{"compound": "Si", "space_group": "Fd-3m", "system": "Hf on Si's site at the 90° Shockley partial, Burgers vector 1/6⟨112⟩, line along ⟨110⟩, glide plane (111), core structure: glide set, with the double-period reconstruction, one defect per 15.4 Å of line", "method": "HSE06 on r²SCAN geometries", "remark": "the same calculation in r2SCAN missed its lab check", "binding energy to the dislocation (positive if they attract, Fermi level 0.09 eV above the valence band) [eV]": 1.19, "binding energy to the dislocation (positive if they attract, Fermi level 0.97 eV above the valence band) [eV]": 1.37}
{"compound": "hexagonal SiC", "space_group": "P6₃mc, no. 186", "system": "substitutional Cr on the Si site at the Si-core 30° Shockley partial in the basal plane, 4H polytype, Burgers vector 1/3⟨1-100⟩, line along ⟨11-20⟩, glide plane (0001), core structure: glide set, with its core atoms paired along the line, one defect per 12.3 Å of line", "method": "r2SCAN", "remark": "this method missed its lab check in Si", "binding energy to the dislocation (positive if they attract, Fermi level 0.44 eV above the valence band) [eV]": 0.48, "binding energy to the dislocation (positive if they attract, Fermi level 2.44 eV above the valence band) [eV]": 0.91}
{"compound": "cubic GaAs", "space_group": "F4̄3m, no. 216", "system": "C_As at the As core of the Frank partial bounding an intrinsic stacking fault, b = 1/3⟨111⟩, line direction ⟨110⟩, stacking fault on (111), lowest-energy core structure found, one defect per 16.0 Å of dislocation line", "method": "r2SCAN", "remark": "this method missed its lab check in Si; includes the potential of a charged line, which depends on the cell", "binding energy to the dislocation (positive if they attract, charge -1) [eV]": 0.55}